Simulation summary

We ran r2SCAN meta-GGA on C₃Cl₂O₃Os (P3₁) and found that its ρ is 2.69 g/cm³ and its atomisation energy per atom is 5.54 eV per atom.
When Na₈Sb₄Ti (Fd3̄m) is calculated with r2SCANh, the formation energy from the elements is -0.62 eV per atom.
We ran r2SCAN+rVV10 on Mg₃Se₂Te (Immm) and found that its theoretical VBM–CBM gap is 1.43 eV.
When Ag₂InPt₅ (P4/mmm) is calculated with r2SCAN meta-GGA, the formation energy from the elements is -0.18 eV per atom.